RhNi<sub>3</sub>Rb<sub>2</sub>F<sub>12</sub> in R-3m, #166 / r²SCAN+U / site moments (Ni) 1.63 μB / site moments (Rh) -0.24 μB
Pt<sub>2</sub>Ba<sub>5</sub>O<sub>9</sub> in P321, #150 / r²SCAN + spin-orbit coupling / r2SCAN gap with the coupling 2.28 eV
CoTi<sub>2</sub>B<sub>2</sub> in Cmmm, #65 / r²SCAN / volume 10.5 Å³/atom
La3Au2Zn2Ge4 in Immm / r²SCAN / absorption of a small sphere in water (400 to 700 nm) 12 μm²/μm³ / absorption of a small sphere in water (700 to 1350 nm) 4.5 μm²/μm³
NaRbCN<sub>2</sub> in P2/c, #13 / r²SCAN / quadrupole coupling size (Na) 3.84 MHz / highest NQR line (Na) 2.16 MHz / field gradient Vzz (C) -3.82 ×10²¹ V/m² / field gradient's asymmetry (C) 0.04 / field gradient Vzz (N) 1.40 ×10²¹ V/m² / field gradient's asymmetry (N) 0.40
NaZn2AlTe4 in I-42m / r²SCAN+rVV10 / energy of formation -0.61 eV/atom
NaBaMoN3 in C2/c / r²SCAN / electron mass (at 20° from a) 0.96 m_e / electron mass (at 20° from the normal to the ab plane) 2.1 m_e / electron mass (along b) 16 m_e
NpLuO<sub>4</sub> in P4/mmm, #123 / r²SCAN / net moment 0.33 μB/atom
C<sub>10</sub>H<sub>14</sub>Cl<sub>6</sub>S<sub>2</sub>Sb<sub>2</sub> in P2<sub>1</sub>/c, #14 / r²SCAN+rVV10 / electrons per atom (filled shells, S 3p) 4.3 / band centre from the valence band top (filled shells, S 3p) -2.69 eV / electrons per atom (filled shells, Cl 3p) 5.4 / band centre from the valence band top (filled shells, Cl 3p) -2.30 eV
C<sub>32</sub>H<sub>34</sub>N<sub>4</sub>O<sub>6</sub> in P-1, #2 / r²SCAN+rVV10 shifted to the HSE06 gap / refractive index at long wavelengths 1.81 / electronic permittivity 3.27 / refractive index at 589 nm 1.88 / birefringence at long wavelengths 0.475 / birefringence at 589 nm 0.589 / onset of direct absorption at 1 per μm 3.50 eV
MnAgTe<sub>3</sub> in C2/c, #15 / r²SCAN+rVV10 / mean Bader basin volume (Ag) 21.9 Å³ / mean Bader basin volume (Mn) 12.9 Å³ / mean Bader basin volume (Te) 33.5 Å³
GaAg<sub>3</sub>Sr<sub>4</sub> in Pmm2, #25 / r²SCAN / unscreened plasma energy of free electrons 3.09 eV / least unscreened plasma energy over polarisations 2.36 eV / lowest plasmon 8.07 eV / plasmonic quality −ε1/ε2 at 633 nm 0.72 / sunlight absorbed by an opaque piece 36 % / daylight through a 10 nm film 46 %